Computed values

We ran r²SCAN on r²SCAN+rVV10 geometries on a surface Hf atom (bonded to 6 O, and to N of the adsorbate; 1.9 Å below the adsorbate-free surface's top heavy atom) beside reacted Hf(NMe2)4 (split into C6H19HfN3 (with H from the slab, on Hf and O) and C2H7N (with H from the slab, with no bond to the surface)) on HfO2(-111) (monoclinic, hydroxylated, 2.3 terminal OH + 2.3 bridging OH + 2.3 H2O per nm²) (at a coverage of 0.76/nm²) (remark: other products may be lower) and found that its net Bader charge of the hafnium atom in the ground state is 2.61 e and its net Bader charge of the core-ionized hafnium atom, core-hole charge included is 2.73 e.